We ran DFT-LDA on a parallel bilayer of ZrS2 on GaSe sliding from AbbA BcA to AbbA CaB stacking (sites lettered from the bottom, anions in capitals, strained to a common lattice) (remark: not checked against measurements) and found that its peak interlayer shear stress (out of AbbA BcA stacking) is 407 MPa.